Computed values

Crystal, Space group, Functional, Average volume per atom [Å³ per atom]
KN6Sc3Zr2, "P-3m1, #164", r2SCAN, 13
Fe2WAl, Fm-3m, PBEsol, 12
F4O4TeZn3, "P2/c, #13", r²SCAN+rVV10, 11
Hf31NiO64, "Cm, #8", r2SCAN, 11
Mg2O4V, "I41/amd, #141", r²SCAN+U, 10
pseudocubic P4Si3, "P-43m, #215", r2SCAN, 19
Ta2Co5Ni, Amm2, r2SCAN, 12
O9Ti3Y2, "Pnma, #62", r2SCAN, 12